compound; symmetry; system; method; remark; result
H/Si(111) (initially one H atop each surface Si) with 7.8 × 10¹⁴ cm⁻² of the H replaced by Cl; -; recoil ejection of Cl from the surface, 1.15 nm² slab at 0 K, outermost Cl with 1 bond to substrate Si, launched at 4.972 eV along the outward normal, single run; r²SCAN molecular dynamics; -; "sphere-integrated magnetic moment on the Cl after 10.26 fs 0.00 Bohr magnetons; sphere-integrated magnetic moment on the Cl after 23.04 fs 0.00 Bohr magnetons; sphere-integrated magnetic moment on the Cl after 39.4 fs 0.00 Bohr magnetons; sphere-integrated magnetic moment on the Cl after 57.49 fs 0.39 Bohr magnetons; sphere-integrated magnetic moment on the Cl after 85.31 fs 0.46 Bohr magnetons"
gaseous FeBr; -; name: iron monobromide; PBE0-D3(BJ)//ωB97X-D3(BJ); a ground state's spin is unsure; ΔEel(sextet → quartet) 0.17 eV
indium(III) phosphide; F-43m, No. 216; ordered alloy formed by replacing 1 out of every 4 In atoms with Ga, cell formula In3GaP4, SG P-43m, charge 0, tensile axis [111], other σij = 0; PBEsol; -; "true tensile stress at 1% strain 1.16 GPa; true tensile stress at 2.5% strain 2.87 GPa; true tensile stress at 5% strain 5.59 GPa; true tensile stress at 7.5% strain 8.12 GPa; true tensile stress at 10% strain 10.2 GPa; true tensile stress at 12.5% strain 11.9 GPa"
TiO2 (rutile); -; (100) film at -1% biaxial strain, space group Pnnm; PBEsol; "not checked against measurements; its symmetry isn't settled"; "lowest non-acoustic phonon frequency at the gamma point (24-atom cell, LO-TO splitting omitted) 15 cm⁻¹; maximum optical phonon frequency at Γ (24-atom cell, LO–TO splitting neglected) 800 cm⁻¹"